| formula | case | functional | QTAIM charge of the reacting W atom at the transition state [e] | QTAIM charge of the reacting O atom at the transition state [e] | QTAIM charge of the reacting Mo atom at the transition state [e] | QTAIM charge of the reacting Cl atom at the transition state [e] |
|---|---|---|---|---|---|---|
| (2×1)-O/W(110) with 1/2 ML of O at 3-fold sites | reaction MoCl5 → MoCl4* + Cl* at a full inhibitor layer of (dimethylamino)trimethylsilane (bound by SiMe3(NMe2) → SiC3H9* + C2H6N*; 1.2 per nm²), 1.70 nm² supercell | r2SCAN+rVV10 | 0.68 | -1.23 | 1.66 | -0.62 |